DFT results

Sn at the Σ7 (0001) twist grain boundary in hcp Ru (1 solute atom per 1.33 nm²) was studied in RPBE (remark: the same calculation in r2SCAN missed its lab check), where its segregation energy at the most stable site, relative to a substitutional site in bulk Ru (negative = favorable segregation) equals -0.72 eV.